Computed values

compound  symmetry  theory  Eu magnetic moment [μB]  V magnetic moment [μB]
VBiEuO5  P-1, No. 2  DFT-r2SCAN  6.55  0.20